{"formula": "AlInO3", "sg": "R3m", "xc": "MACE-MPA-0 (machine-learned potential)", "Hill-averaged shear modulus GH [GPa]": 83.66, "E_VRH [GPa]": 217.0, "C11 [GPa]": 273.9, "C12 [GPa]": 142.8, "C13 [GPa]": 116.7, "C33 [GPa]": 305.5}